DFT-PBEsol gives CaPd5 [P6/mmm, no. 191] (+0.75% shear, axes [11-20] and [0001]) a mean distance to the nearest neighbour of 2.706 Å, a shortest distance from Pd to its first shell of neighbours of 2.628 Å and a longest distance from Pd to its first shell of neighbours of 2.673 Å. DFT-r2SCAN gives In6PAs5 [Pm, no. 6] (+3% shear, axes [001] and [100]) a mean distance to the nearest neighbour of 2.615 Å, a shortest distance from As to its first shell of neighbours of 2.632 Å and a longest distance from As to its first shell of neighbours of 2.665 Å. PBE+D3(BJ) predicts that InGa3S4 [P3m1] (on the lattice of InGa3Se4) has a mean distance to the nearest neighbour of 2.452 Å and a mean distance from the S site to its 3 nearest neighbours of 2.452 Å. DFT-PBE predicts that PbSnSe2 [R-3m, no. 166] (in the unit cell of PbSnS2) has a mean distance to the nearest neighbour of 2.942 Å and a mean distance from the Se site to its 6 nearest neighbours of 2.960 Å. DFT-r2SCAN predicts that an ultrathin sheet of dithallium oxide (isotropic in-plane strain of +1.5%) has a mean distance to the nearest neighbour of 2.553 Å, a height between the outermost atoms of 3.004 Å, a shortest distance from Tl to its first shell of neighbours of 2.553 Å and a longest distance from Tl to its first shell of neighbours of 2.553 Å. PBE+D3(BJ) predicts that WMoS4 [P-6m2, no. 187] (+2.4% biaxial strain parallel to (0001), zero out-of-plane strain) has a mean distance to the nearest neighbour of 2.421 Å, a shortest distance from S to its first shell of neighbours of 2.417 Å and a longest distance from S to its first shell of neighbours of 2.424 Å. DFT-PBEsol gives an ultrathin sheet of moly disulfide (isotropic in-plane strain of +1%) a mean distance to the nearest neighbour of 2.401 Å, a height between the outermost atoms of 3.436 Å, a shortest distance from S to its first shell of neighbours of 2.373 Å and a longest distance from S to its first shell of neighbours of 2.500 Å. PBE+D3(BJ) gives Bi3SbSe3Te3 [R3m, no. 160] (+4.5% shear, axes [11-20] and [1-100]) a mean distance to the nearest neighbour of 2.962 Å, a shortest distance from Bi to its first shell of neighbours of 2.867 Å and a longest distance from Bi to its first shell of neighbours of 3.215 Å. DFT-PBEsol predicts that an ultrathin sheet of boron nitride (isotropic in-plane strain of +2.4%) has a mean distance to the nearest neighbour of 1.480 Å, a height between the outermost atoms of 0.000 Å, a shortest distance from N to its first shell of neighbours of 1.480 Å and a longest distance from N to its first shell of neighbours of 1.480 Å. DFT-PBEsol gives Ta5SbAs3 [Cm, no. 8] (+2% biaxial strain parallel to (001), zero out-of-plane strain) a mean distance to the nearest neighbour of 2.681 Å, a shortest distance from As to its first shell of neighbours of 2.630 Å and a longest distance from As to its first shell of neighbours of 2.886 Å. PBE+D3(BJ) gives WVS4 [P-6m2, no. 187] (in the unit cell of WMoS4) a mean distance to the nearest neighbour of 2.377 Å and a mean distance from the V site to its 6 nearest neighbours of 2.347 Å. DFT-PBE gives an ultrathin sheet of GaSbSeTe2 a mean distance to the nearest neighbour of 2.610 Å, a height between the outermost atoms of 8.710 Å, a lattice constant a of 4.238 Å, a lattice constant b of 6.894 Å and a mean distance from the Ga site to its 6 nearest neighbours of 2.994 Å. DFT-PBEsol predicts that a sheet of Sn2CO2 (+3% biaxial strain in its plane) has a mean distance to the nearest neighbour of 2.044 Å, a height between the outermost atoms of 4.331 Å, a shortest distance from Sn to its first shell of neighbours of 2.016 Å and a longest distance from Sn to its first shell of neighbours of 2.154 Å. DFT-PBEsol gives PbSiGe2 [Pmm2, no. 25] (+6.75% shear, axes [100] and [001]) a mean distance to the nearest neighbour of 2.500 Å, a shortest distance from Pb to its first shell of neighbours of 2.641 Å and a longest distance from Pb to its first shell of neighbours of 2.713 Å. PBE+D3(BJ) gives MoPBr [P-6m2, no. 187] (in the unit cell of MoAsBr) a mean distance to the nearest neighbour of 2.561 Å and a mean distance from the P site to its 3 nearest neighbours of 2.473 Å. rVV10 gives Sn5Cd3O8 [Cm] (on the lattice of Sn5Ge3O8) a mean distance to the nearest neighbour of 2.190 Å and a mean distance from the Cd site to its 2 nearest neighbours of 2.264 Å. DFT-PBEsol gives an ultrathin sheet of Ge2CO2 (isotropic in-plane strain of -1.5%) a mean distance to the nearest neighbour of 1.827 Å, a height between the outermost atoms of 4.240 Å, a shortest distance from C to its first shell of neighbours of 1.919 Å and a longest distance from C to its first shell of neighbours of 1.919 Å. DFT-PBEsol gives In2GaP3 [Imm2] (+2.25% shear strain between [010] and [001]) a mean distance to the nearest neighbour of 2.419 Å, a shortest distance from P to its first shell of neighbours of 2.346 Å and a longest distance from P to its first shell of neighbours of 2.555 Å. DFT-PBEsol gives an ultrathin sheet of In2GaSe4 (isotropic in-plane strain of -1.5%) a mean distance to the nearest neighbour of 2.560 Å, a height between the outermost atoms of 10.34 Å, a shortest distance from Ga to its first shell of neighbours of 2.415 Å and a longest distance from Ga to its first shell of neighbours of 2.508 Å. DFT-PBE predicts that InGa4P3As2 [R3m] (+3% uniaxial strain along [0001], other dimensions held) has a mean distance to the nearest neighbour of 2.470 Å, a shortest distance from P to its first shell of neighbours of 2.435 Å and a longest distance from P to its first shell of neighbours of 2.623 Å. DFT-PBEsol gives In3GaP3Sb [Pmm2] (+1.12% shear strain between [001] and [100]) a mean distance to the nearest neighbour of 2.501 Å, a shortest distance from Sb to its first shell of neighbours of 2.742 Å and a longest distance from Sb to its first shell of neighbours of 2.760 Å. DFT-PBEsol gives Ni3Ga4 [C2/m, no. 12] (+3% shear, axes [010] and [100]) a mean distance to the nearest neighbour of 2.391 Å, a shortest distance from Ga to its first shell of neighbours of 2.381 Å and a longest distance from Ga to its first shell of neighbours of 2.527 Å. DFT-PBEsol gives an ultrathin sheet of HfSn2S5Se (isotropic in-plane strain of +2.4%) a mean distance to the nearest neighbour of 2.574 Å, a height between the outermost atoms of 3.010 Å, a shortest distance from Sn to its first shell of neighbours of 2.573 Å and a longest distance from Sn to its first shell of neighbours of 2.681 Å. PBE+D3(BJ) predicts that Bi2Sb2P3I3 [Cm, no. 8] (+1% biaxial strain parallel to (001), zero out-of-plane strain) has a mean distance to the nearest neighbour of 2.720 Å, a shortest distance from Bi to its first shell of neighbours of 2.653 Å and a longest distance from Bi to its first shell of neighbours of 2.674 Å. DFT-PBE gives ScNi5 [P6/mmm, no. 191] (+2.4% biaxial strain parallel to (10-10), zero out-of-plane strain) a mean distance to the nearest neighbour of 2.467 Å, a shortest distance from Ni to its first shell of neighbours of 2.388 Å and a longest distance from Ni to its first shell of neighbours of 2.463 Å. DFT-PBE predicts that CoAl3 [P4_2/mnm, no. 136] (in the unit cell of CoGa3) has a mean distance to the nearest neighbour of 2.391 Å and a mean distance from the Al site to its first shell of neighbours of 2.667 Å. DFT-PBE predicts that Y2GeSiO7 [Cm, no. 8] (-1.5% strain along [001], no Poisson relaxation) has a mean distance to the nearest neighbour of 1.790 Å, a shortest distance from Si to its first shell of neighbours of 1.642 Å and a longest distance from Si to its first shell of neighbours of 1.653 Å. DFT-PBEsol gives ZrCrO5 [Pm, no. 6] (in the unit cell of ZrMoO5) (remark: doubtful) a mean distance to the nearest neighbour of 1.821 Å and a mean distance from the Cr site to its 6 nearest neighbours of 1.893 Å. DFT-PBE predicts that NiPt3GeSi3 [Pm, no. 6] (-3.6% biaxial strain parallel to (010), zero out-of-plane strain) has a mean distance to the nearest neighbour of 2.378 Å, a shortest distance from Ni to its first shell of neighbours of 2.327 Å and a longest distance from Ni to its first shell of neighbours of 2.864 Å. DFT-PBEsol predicts that Sr3Ge2As4 [P2_1/c, no. 14] (+2% biaxial strain parallel to (001), zero out-of-plane strain) has a mean distance to the nearest neighbour of 2.687 Å, a shortest distance from Sr to its first shell of neighbours of 3.124 Å and a longest distance from Sr to its first shell of neighbours of 3.737 Å. DFT-PBE predicts that YSc2InN4 [R3m, no. 160] (+1.5% biaxial strain parallel to (0001), zero out-of-plane strain) has a mean distance to the nearest neighbour of 2.335 Å, a shortest distance from N to its first shell of neighbours of 2.287 Å and a longest distance from N to its first shell of neighbours of 2.406 Å. DFT-PBE gives TiRuO4 [P2_1/c, no. 14] (+3% biaxial strain parallel to (010), zero out-of-plane strain) a mean distance to the nearest neighbour of 2.009 Å, a shortest distance from O to its first shell of neighbours of 2.008 Å and a longest distance from O to its first shell of neighbours of 2.132 Å.